Within ωB97M-V//r²SCAN+rVV10, BuNH2 adsorbed on amorphous HfO2 with 6.7 OH per nm² (adsorbed without dissociation, 0.84/nm²) (remark: not checked against measurements; one small patch, and a learned potential made the glass) is found to have an E<sub>slab</sub>+ads − E<sub>slab</sub> − E<sub>ads</sub>,free of -1.58 eV.

An O atom (bonded to 2 In and 1 Zn; 2.62 Å from the defect) at an O vacancy holding two H (charge +2; as one H on metal and a hydroxyl; the missing O was bonded to 2 Ga and 1 Zn; nearest metals Ga at 1.8 Å, Zn at 1.9 Å, Ga at 2.0 Å, Ga at 3.2 Å and Ga at 3.4 Å) in amorphous In-Ga-Zn oxide (In:Ga:Zn = 1:1:4) was studied in DFT (r2SCAN) (remark: such values missed their lab check; a learned potential made the glass), where its ¹⁷O quadrupole coupling constant (C_Q) equals 4.46 MHz and its EFG tensor asymmetry equals 0.69.

Within HSE06 on r²SCAN geometries, an O atom (bonded to 2 In and 2 Zn; 3.98 Å from the defect) at an O vacancy (charge 0; the missing O was bonded to 1 In, 2 Ga and 1 Zn; nearest metals Zn at 1.7 Å, Ga at 1.8 Å, Ga at 1.9 Å, In at 2.5 Å and Zn at 3.7 Å) in reduced-density amorphous InGaZnO<sub>4</sub> (ρ = 5.24 g cm⁻³) (remark: such values missed their lab check; a learned potential made the glass) is found to have a ¹⁷O quadrupole coupling constant (C_Q) of 2.75 MHz.

CO<sub>2</sub> adsorbed on Ir(111) already carrying 5.8 CO adsorbates per square nanometre (cell cross-section 1.03 nm^2) was studied in r²SCAN+rVV10//rev-vdW-DF2 (remark: the same calculation in rev-vdW-DF2 missed its lab check on clean surfaces), where its chemisorption or physisorption energy (negative if bound) equals -0.29 eV and its adsorption energy relative to that on the clean surface (positive = destabilized) equals -0.02 eV.

Within DFT (LDA), wurtzite GaN doped with 29.2% Sc on the cation sites (zero external stress, single Ga<sub>34</sub>Sc<sub>14</sub>N<sub>48</sub> SQS cell, concerted ferroelectric switching via layered hexagonal geometry) is found to have a half the switched polarization along c of 121.5 μC/cm².

Within DD-RSH-CAM, a Li dopant on a Mo site in 2H-MoS<sub>2</sub> [P6<sub>3</sub>/mmc] (remark: a lower state may be missing) is found to have a minimum stable charge state of -2 e.

Within r²SCAN+rVV10, a wurtzite-phase Al<sub>0.67</sub>Sc<sub>0.33</sub>N(0001) layer between two molybdenum (110) contacts held at the same potential (8 cation planes thick, ordered alloy with zigzag chains of the rarer cation, bcc Mo strained to fit the film, abrupt single-domain model, at the interface that the polarization points toward) (remark: not checked against measurements) is found to have an areal number density of film N to electrode Mo contacts of 1.2 per nm², a shortest contact distance between film N and electrode Mo atoms of 2.66 Å, an interatomic distance averaged over N(film)···Mo(electrode) contacts of 2.66 Å, an areal number density of film Al to electrode Mo contacts of 15.7 per nm², a shortest contact distance between film Al and electrode Mo atoms of 2.75 Å and an interatomic distance averaged over Al(film)···Mo(electrode) contacts of 2.94 Å.

Within rev-vdW-DF2, 2,2,6,6-tetramethyl-3,5-heptanedione (enol) adsorbed on bare Mo(110) (adsorbed without dissociation, 0.65/nm²) is found to have a shortest C-Mo bond length between adsorbate and surface of 2.19 Å.